First-principles data

hcp Zn (P63/mmc) by HSE06 → density of electronic states g(E) within roughly 0.4 eV on either side of the Fermi level 0.190 states/eV per atom
C6 Si5 Ta1 (No. 156) by HSE06 → density of electronic states g(E) within roughly 0.4 eV on either side of the Fermi level 0.126 states/eV per atom
S2 Se4 Sn2 Ti1 (No. 12) by BEEF-vdW → density of electronic states g(E) within roughly 0.4 eV on either side of the Fermi level 0.232 states/eV per atom
SrPdRuGe2 (F222) by optB86b-vdW → density of electronic states g(E) within roughly 0.4 eV on either side of the Fermi level 0.424 states/eV per atom
B4 Hf1 Ni4 Zr1 (No. 65) by HSE12s → density of electronic states g(E) within roughly 0.4 eV on either side of the Fermi level 0.362 states/eV per atom, HfNi<sub>2</sub>B<sub>2</sub>–ZrNi<sub>2</sub>B<sub>2</sub> mixing energy (I4/mmm endmembers as reference) 0.248 meV/atom
V1 Zn3 (No. 69) by r²SCAN → density of electronic states g(E) within roughly 0.4 eV on either side of the Fermi level 0.477 states/eV per atom, spin polarisation near the Fermi level 51.94 %, maximum zone-centre vibrational frequency of the computational cell 254.4 cm⁻¹, max. atomic spin moment m<sub>s</sub> 2.327 Bohr magnetons
Ge3 Pt1 Sr1 (No. 42) by r²SCAN → density of electronic states g(E) within roughly 0.4 eV on either side of the Fermi level 0.310 states/eV per atom
hcp Li by r²SCAN → density of electronic states g(E) within roughly 0.4 eV on either side of the Fermi level 0.433 states/eV per atom
Cr1 N1 Y2 (No. 12) by r²SCAN → density of electronic states g(E) within roughly 0.4 eV on either side of the Fermi level 0.531 states/eV per atom, spin polarisation near the Fermi level 4.26 %, max. atomic spin moment m<sub>s</sub> 4.171 Bohr magnetons
Pb6S5 (C2/m), +1% biaxial strain in the (001) plane by PBEsol → density of electronic states g(E) within roughly 0.4 eV on either side of the Fermi level 0.206 states/eV per atom, strain energy 0.696 meV/atom, average in-plane stress (tensile positive) 0.409 GPa
Eu2Mg2SiGe (Pmc21) by r²SCAN → density of electronic states g(E) within roughly 0.4 eV on either side of the Fermi level 2.071 states/eV per atom, spin polarisation near the Fermi level 97.87 %, arithmetic mean of the Voigt and Reuss shear moduli 36.03 GPa, Hill Young's modulus E<sub>H</sub> 86.85 GPa, max. atomic spin moment m<sub>s</sub> 6.899 Bohr magnetons, ν (Hill average) 0.205
ordered Mg<sub>0.75</sub>Cd<sub>0.25</sub>Ge<sub>2</sub> (No. 166) by PBEsol+D3(BJ) → density of electronic states g(E) within roughly 0.4 eV on either side of the Fermi level 0.259 states/eV per atom
O8 Pd4 Sr1 (No. 166) by r2SCAN+rVV10 → density of electronic states g(E) within roughly 0.4 eV on either side of the Fermi level 0.792 states/eV per atom
Ti6FeRuRh4 (I4/mmm) by LDA → density of electronic states g(E) within roughly 0.4 eV on either side of the Fermi level 0.978 states/eV per atom
Au1 Ba1 Ge1 Sn2 (No. 107) by WC → density of electronic states g(E) within roughly 0.4 eV on either side of the Fermi level 0.287 states/eV per atom, BaAuSn<sub>3</sub>–BaAuGe<sub>3</sub> mixing energy (I4mm endmembers as reference) 5.580 meV/atom
Mo3 Nb1 S2 Se6 (No. 156) by vdW-DF3-opt2 → density of electronic states g(E) within roughly 0.4 eV on either side of the Fermi level 0.228 states/eV per atom
LiCuHgPbTe4 (I-4) by PBEsol → density of electronic states g(E) within roughly 0.4 eV on either side of the Fermi level 0.312 states/eV per atom, arithmetic mean of the Voigt and Reuss shear moduli 11.01 GPa, Hill Young's modulus E<sub>H</sub> 29.86 GPa, maximum zone-centre vibrational frequency of the computational cell 344.1 cm⁻¹, Cu<sub>2</sub>HgPbTe<sub>4</sub>–Li<sub>2</sub>HgPbTe<sub>4</sub> mixing energy (I-42m endmembers as reference) -3.359 meV/atom, ν (Hill average) 0.356
Pt3Si2 (Cmcm) by PBEsol → density of electronic states g(E) within roughly 0.4 eV on either side of the Fermi level 0.325 states/eV per atom, arithmetic mean of the Voigt and Reuss shear moduli 65.27 GPa, Hill Young's modulus E<sub>H</sub> 178.3 GPa, maximum zone-centre vibrational frequency of the computational cell 373.5 cm⁻¹, ν (Hill average) 0.366, v<sub>L</sub> (polycrystal) 4.636 km s⁻¹
paramontroseite VO<sub>2</sub>, +2% biaxial strain in the (001) plane, other dimensions held by optPBE-vdW → density of electronic states g(E) within roughly 0.4 eV on either side of the Fermi level 0.586 states/eV per atom, spin polarisation near the Fermi level 94.30 %, max. atomic spin moment m<sub>s</sub> 1.054 Bohr magnetons, strain energy 5.905 meV/atom, average in-plane stress (tensile positive) 4.722 GPa
Fe3GaPb2 (P6/mmm) by PBEsol → density of electronic states g(E) within roughly 0.4 eV on either side of the Fermi level 0.590 states/eV per atom, arithmetic mean of the Voigt and Reuss shear moduli 46.98 GPa, Hill Young's modulus E<sub>H</sub> 123.0 GPa, C<sub>11</sub> 192.1 GPa, C<sub>12</sub> 104.8 GPa, C<sub>13</sub> 45.86 GPa
TaVAl (Imma) by HSE06 → density of electronic states g(E) within roughly 0.4 eV on either side of the Fermi level 0.548 states/eV per atom
Ba1 S1 Se1 Te1 (No. 25) by LDA → density of electronic states g(E) within roughly 0.4 eV on either side of the Fermi level 0.226 states/eV per atom
In1 Si1 Sr2 (No. 5) by r²SCAN → density of electronic states g(E) within roughly 0.4 eV on either side of the Fermi level 0.372 states/eV per atom
Ag1 Rb1 Se1 Te2 (No. 15) by PBEsol → density of electronic states g(E) within roughly 0.4 eV on either side of the Fermi level 0.287 states/eV per atom